At the HISS level, CoPtNi2 (F222) (remark: doubtful: the cell isn't fully relaxed) shows a calculated band gap of 0.0 eV.
At the PET-OMat-S+D3(BJ) (machine-learned potential) level, In3GaTe2SeS (Cm) shows a shear modulus (Hill average) of 11.99 GPa, a Young's modulus (Hill average) of 30.84 GPa, a highest zone-centre vibration of the computed cell of 271.9 cm⁻¹, an energy of mixing from In3GaTe2Se2 and In3GaTe2S2 in the Cm structure of -1.375 meV/atom and a Poisson's ratio (Hill average) of 0.286.
At the HSE level, Al4P3As (P-4m2) (-0.8% uniaxial strain along [100]) shows a calculated smallest direct gap of 2.166 eV.
According to r²SCAN, BaCu2HfS4 (barium copper hafnium sulfide) (No. 23) (-1.2% uniaxial strain along [100]) has a longest distance from Hf to its first shell of neighbours of 2.402 Å and a mean transverse strain of 0.441 %.
According to LDA, KLiZnO2 (potassium lithium zinc oxide) (No. 156) (remark: doubtful: it includes the strain energy of another functional's geometry) has an energy of formation of -1.7 eV per atom.
At the LDA level, CaO (F-43m) shows a mean electronic relative permittivity of 3.364, a long-wavelength refractive index (mean over directions) of 1.834 and a birefringence (extraordinary less ordinary index) of 0.000. As measured, CaO (NaCl type, Fm-3m) has an electronic permittivity of 3.28. As measured, CaO (lime, Fm-3m) has a refractive index of 1.838 (at 589 nm).
At the LDA level, the Ag-Pt compound Ag3Pt (No. 139) shows a volume of 16 Å³ per atom.
According to PET-OMAD-S (machine-learned potential), the Ti-Zn-Al compound Ti6ZnAl (No. 200) has an energy of formation of -0.2 eV per atom.